Calculated properties

Sr₄Bi₂Se (space group I4/mmm, no. 139) was studied in MACE-MPA-0 (machine-learned potential), where its B_0 equals 24 GPa.